Simulation summary

SiO₂ (I4/mmm), at 3 GPa
functional: DFT-PBE
mean electron mass: 0.61 m_e
expt.: SiO2 (amorphous): electron mass 0.5 m_e (film, tunnelling effective mass, thermally grown thin oxide, Fowler-Nordheim tunnelling)

WMo₃S₃Se₅ (P3m1), +1.6% biaxial strain in the (0001) plane
functional: PBE+D3(BJ)
mean electron mass: 0.73 m_e

Hf₂ZrTiO₈ (Cm), +3% uniaxial strain along [001], other dimensions held
functional: DFT-PBE
mean electron mass: 1.11 m_e

AlB₃N₄ (P-4m2), +3% biaxial strain in the (110) plane
functional: DFT-r2SCAN
mean electron mass: 0.47 m_e

InF₃ (Pm-3m), -3.6% biaxial strain in the (001) plane
functional: DFT-PBEsol
mean electron mass: 0.42 m_e

WMo₃S₈ (Pmm2), -0.75% biaxial strain in the (010) plane
functional: rev-vdW-DF2
remark: doubtful
mean electron mass: 0.68 m_e

orthorhombic Sb2Se3 (Pnma), +3% biaxial strain in the (100) plane
functional: r2SCAN+D3(BJ)
mean electron mass: 0.32 m_e
expt.: unstrained Sb2Se3 (Pnma): electron mass 2.2 m_e

Li₃VTe₃S (R3m)
functional: DFT-PBEsol
mean electron mass: 1.68 m_e